First-principles data

Li2ReBr6 (space group P-31m)
functional: r2SCAN+rVV10
density: 4.90 g/cm³
energy above competing phases: -33 meV/atom
cohesive energy: 3.26 eV/atom

Nb$_4$AlC$_3$ (0001) (space group P6$_3$/mmc, #194)
functional: the study of adsorption in HSE06+D4 (starting from r2SCAN's structures)
adsorption energy of O by HSE06+D4: -2.261 eV

Zr$_3$GeO$_8$ (space group I$\bar{4}$2m, #121)
functional: r2SCANh
net moment: 0.0 μB/atom

ZrNbN (space group P4/nmm, #129)
functional: DFT-PBEsol
net moment: 0.0 μB/atom

Mg$_2$Al$_2$Te$_2$S$_3$ (space group P$\bar{3}$m1, #164)
functional: DFT-HSE06
computed band gap: 3.0 eV

Ti$_2$Rh$_5$Al (space group Pbam, #55), compare: mixture
functional: LDA against the same mixture relaxed again
energy in LDA above the mixture of its competing phases: -40 meV per atom

Gd$_2$Os (space group Pnma, #62)
functional: DFT-r2SCAN
density: 11.48 g/cm³
energy above competing phases: 65 meV/atom
cohesive energy: 5.52 eV/atom
states at Fermi level: 0.71 per eV per atom

Ta$_2$V$_3$Mn (space group P6$_3$/mmc, #194)
functional: DFT-r2SCAN
density: 10.92 g/cm³
energy above competing phases: 21 meV/atom
cohesive energy: 5.70 eV/atom
states at Fermi level: 0.41 per eV per atom